First-principles data

When bcc-W(100) + 1 N adatom/cell (periodic surface cell of 161 Å²) is calculated with PBEsol + SOC + Boltzmann transport (remark: the same calculation in r2SCAN missed its lab check; the bare face reconstructs in this cell), the diffuse scattering fraction 1 - p (0 for specular scattering) is 0.624, the slope of film resistivity versus inverse thickness per surface, thick-film limit is 12.61 μΩ cm nm, the defect cross-section for diffuse scattering is 32.2 Å² and the defect contribution to resistivity times film thickness, relative to the clean surface and normalized to 1 defect/nm² is 6.50 μΩ cm nm. We ran DD-r2SCAN on a V_{O}-As_{Si} pair in alpha-quartz silicon(IV) oxide (total spin moment of 1 μB in the +2 charge state and 0 μB in the +1 charge state, with a metastable structure in the +1 charge state) (remark: it has rearranged away from the named sites; an unsure charge correction) and found that its trap level Et − Ev (+2/+1) is 2.72 eV and its trap depth Ec − Et (+2/+1) is 7.86 eV. When the initial uptake of MoCl5 after the inhibitor ethanol (100 Pa; a full layer wherever it stays) on bare TiN(100) versus amorphous SiO2 with 4.1 OH per nm² (precursor partial pressure 10 Pa) is calculated with transition-state theory on rev-vdW-DF2//r2SCAN+rVV10 (no better than guessing on published processes) (remark: this method missed its lab check on sticking probabilities; first steps on ideal surfaces, not a film's selectivity; one patch of a glass that a learned potential made; the limits are for a further step that takes 1 s or no time; the slab has a lower form; this approach missed its lab check on selectivity; uptake on TiN(100) is rough), the lower limit of log10 of the uptake rate on TiN(100) over that on SiO2 at 250 °C is -7.6, the lower limit of log10 of the uptake rate on TiN(100) over that on SiO2 at 400 °C is -9.1, the log10(r_TiN(100)/r_SiO2) upper bound (250 °C) is -5.0 and the log10(r_TiN(100)/r_SiO2) upper bound (400 °C) is -4.3. When tetragonal Li2AgSn2 (I41/amd) (r²SCAN geometry) is calculated with DFT (PBEsol), the mean Fermi velocity vF is 8.43 ×10⁵ m/s. When inward diffusion of H at the Ir(111) surface (1.7 H atoms/nm², from its most stable site up to 2.15 Å deep to that 2.15 to 4.3 Å deep) is calculated with BEEF-vdW on rescaled rev-vdW-DF2 geometries, the overall classical barrier height (ZPE excluded) is 0.33 eV. When the reaction MoCl5 → MoCl4* + Cl* at a full inhibitor layer of 3-hexyne (bound by hexyne → C6H9* + ½ H2; 3.2 per nm²) on bare ruthenium(0001) (cell footprint 1.57 nm², gas pressure set to 10 Pa) is calculated with transition-state theory on r2SCAN+rVV10 (remark: not checked against measurements; an unconfirmed saddle; each molecule is taken to wait as the bound ion; the adsorbed precursor is ionized, so this holds only at about one per cell; with estimated vibrations), the kB T² d ln k/dT for the reaction from the adsorbed state at 400 °C is 0.51 eV, the log10 A (s⁻¹), reaction from the adsorbed state, 400 °C is 11.4, the log10 of the rate constant from the adsorbed state in s⁻¹ at 400 °C is 7.6 and the log10(forward TOF / s⁻¹) at 400 °C, without the back reaction is 4.1. When the second transition state for Ge–Si bond cleavage in Ge(SiH3)(OH)2-SiH3 (SiGe cluster model) by HF in aqueous solution (3 further explicit waters, etchant at 1 mol/L, associative path; at this point: Ge-Si breaks) is calculated with ωB97M-V/SMD//B3LYP-D4, the Wiberg bond index of the Ge–Si bond to the leaving group is 0.09, the IAO atomic charge at the Ge centre is 1.35 e and the IAO charge on the leaving Si is -0.26 e. When LiNbO3 (R3c) (LiNbO3-type structure, in tension along [10-1-1], other stresses relaxed) is calculated with DFT (PBEsol) (remark: the same calculation in r2SCAN missed its lab check), the ideal tensile strength (ITS, first local maximum in true stress) is 7.59 GPa.